Calculated properties

When a Zn atom (with a share of the trapped electrons; neighbours O at 1.98, 1.99 and 2.00 Å; nearest metal In at 2.60 Å; 2.25 Å from the defect) at interstitial H (charge -1; as a hydroxyl; nearest metals Zn at 2.3 Å, Zn at 2.3 Å, Zn at 2.6 Å, Zn at 2.7 Å and Zn at 2.9 Å) in a-In-Zn-O (cation ratio In:Zn = 1:5) is calculated with HSE06 ΔSCF on r2SCAN geometries (remark: not checked against measurements; a learned potential made the glass; it may ionize in a larger cell; metals trap two of the electrons, and in HSE06 such forms are almost never as stable as charge +1; without the cell's charged background, about 0.2 eV higher per unit of positive charge), the Zn 2p BE shift vs. mean Zn BE of the defect-free film is -0.31 eV. When HfNi2Si2 (I4/mmm) ((101) top surface, current in that plane and perpendicular to [010], single crystal with fully diffuse surfaces) is calculated with r2SCAN + a Boltzmann size-effect model (remark: not checked against measurements; its bulk resistivity comes from a calculation that missed its lab check), the ρ(295 K) of a square wire, w = h = 5 nm is 22.0 micro-ohm cm, the ρ(295 K) of a square wire, w = h = 10 nm is 15.6 micro-ohm cm and the ρ(295 K) of a square wire, w = h = 20 nm is 12.3 micro-ohm cm. When regular In–O bond near the interface between amorphous InGaZnO4 and amorphous Al2O3 on top of it (2.0 Å into the amorphous InGaZnO4 from interface 1, total charge 0, reaction: In-O + H2O → In-OH + H-O) is calculated with r2SCAN + transition-state theory with a kT/h prefactor (remark: one path at one site in one model; the bonds that change differ from those named; not checked against measurements), the log10 of the ZPE-corrected forward rate constant in s⁻¹ at 125 °C is 9.7, the log10 of the ZPE-corrected forward rate constant in s⁻¹ at 400 °C is 11.2, the log10(k_rev/s⁻¹) with zero-point energy correction at 125 °C is 7.7 and the log10(k_rev/s⁻¹) with zero-point energy correction at 400 °C is 10.0. When a substitutional gold impurity at the silicon site (AuSi) in β-Si3N4 (net spin 1 μB at charge -2 and 0 μB at charge -3) is calculated with HSE (remark: such values missed their lab check), the reorganization energy in charge state -2, from the optimized geometry of charge state -3 is 0.98 eV, the S (q = -2, from the q = -3 geometry) is 56, the effective phonon energy at charge -2, -2/-3 configuration coordinate is 14 meV, the reorganization energy in charge state -3, from the optimized geometry of charge state -2 is 0.88 eV, the S (q = -3, from the q = -2 geometry) is 46 and the effective phonon energy at charge -3, -2/-3 configuration coordinate is 15 meV.